[DFT-r2SCAN] CuZr₂O₅ (P2₁): density ρ = 5.90 g/cm^3, cohesive energy Ec = 6.64 eV atom⁻¹
[r2SCAN+rVV10] Nb₄VSe₈ (P6₃/mmc): density ρ = 6.60 g/cm^3, cohesive energy Ec = 5.23 eV atom⁻¹, D(EF) = 0.388 per eV per atom
[DFT-r2SCAN] CaNi₃GeO₈ (R3̄m): density ρ = 4.56 g/cm^3, decomposition energy (negative if stable) = 38 meV atom⁻¹, cohesive energy Ec = 4.84 eV atom⁻¹, D(EF) = 0.28 per eV per atom
[HSE06+D3] Cr₂SnTe₅ (P2₁/m): density ρ = 6.61 g/cm^3